DFT results

gas-phase reaction HN(CH3)2 + SiCl(OSiH3)3 → HCl + Si(OSiH3)3(N(CH3)2), second reactant: a molecular model of a chloride; surface modeled: silica
functional: transition-state theory with Eckart tunneling on ωB97M-V//ωB97X-D3(BJ)
remark: not checked against measurements; overstated, as the saddle lies below the reactants
log10 of the reaction probability per collision (100 °C, high-pressure limit): -8.4
log10 of the reaction probability per collision (200 °C, high-pressure limit): -8.1
log10 of the reaction probability per collision (300 °C, high-pressure limit): -7.9
log10 of the reaction probability per collision (400 °C, high-pressure limit): -7.7

homogeneous gas-phase protolytic reaction between SiHCl3 and PH3 producing PH2SiCl3 and H2
functional: transition-state theory with Eckart tunneling on ωB97M-V//ωB97X-D3(BJ)
remark: this method missed its lab check on rates
log10 of the reaction probability per collision (100 °C, high-pressure limit): -36.9
log10 of the reaction probability per collision (200 °C, high-pressure limit): -30.4
log10 of the reaction probability per collision (300 °C, high-pressure limit): -25.9
log10 of the reaction probability per collision (400 °C, high-pressure limit): -22.6

the gas-phase ligand exchange Al(C2H5)(CH3)Cl + Zn(C2H5)2 → Al(C2H5)2Cl + Zn(C2H5)(CH3)
functional: transition-state theory with Eckart tunneling on ωB97M-V//ωB97X-D3(BJ)
remark: not checked against measurements; overstated, as the saddle lies below the reactants
log10 of the reaction probability per collision (100 °C, high-pressure limit): -0.3
log10 of the reaction probability per collision (200 °C, high-pressure limit): -1.2
log10 of the reaction probability per collision (300 °C, high-pressure limit): -2.1
log10 of the reaction probability per collision (400 °C, high-pressure limit): -2.7

gas-phase abstraction Mo(PhMe)2 + CH3 → Mo(cyclo[C(CH2)CHCHCHCHCH])(PhMe) + CH4
functional: transition-state theory with Eckart tunneling on ωB97M-V//ωB97X-D3(BJ)
remark: not checked against measurements
log10 of the reaction probability per collision (100 °C, high-pressure limit): -10.1
log10 of the reaction probability per collision (200 °C, high-pressure limit): -9.1
log10 of the reaction probability per collision (300 °C, high-pressure limit): -8.3
log10 of the reaction probability per collision (400 °C, high-pressure limit): -7.6